{"compound": "HfSb2Se2Sr", "space_group": "No. 99", "method": "DFT-r2SCAN", "lowest zone-centre optic mode frequency (negative when imaginary) [cm-1]": -44.02}
{"compound": "BrClK2", "space_group": "No. 166", "system": "-1.5% uniaxial strain along [11-20]", "method": "DFT-PBE", "lowest zone-centre optic mode frequency (negative when imaginary) [cm-1]": 79.95}
{"compound": "HfTa3C4", "space_group": "Pm-3m", "system": "at 7.5 GPa", "method": "vdW-DF-cx", "lowest zone-centre optic mode frequency (negative when imaginary) [cm-1]": 155.9}
{"compound": "O4Rh2Zn spinel", "method": "DFT-PBEsol", "lowest zone-centre optic mode frequency (negative when imaginary) [cm-1]": 164.4, "Δn (n_e − n_o)": 0.000}
{"compound": "Ag5FI4", "space_group": "No. 139", "method": "PET-MAD-S 1.6 (machine-learned potential)", "lowest zone-centre optic mode frequency (negative when imaginary) [cm-1]": -37.66}
{"compound": "HfZrO3Te", "space_group": "Pmm2", "method": "DFT-PBEsol", "lowest zone-centre optic mode frequency (negative when imaginary) [cm-1]": 42.21, "mean clamped-ion dielectric constant": 10.39, "directionally averaged long-wavelength refractive index": 3.223}
{"compound": "CdZnSSe", "space_group": "P3m1", "method": "DFT (LDA)", "lowest zone-centre optic mode frequency (negative when imaginary) [cm-1]": 45.28}
{"compound": "CoInMn", "space_group": "No. 216", "method": "MACE-MPA-0 (machine-learned potential)", "lowest zone-centre optic mode frequency (negative when imaginary) [cm-1]": 117.1}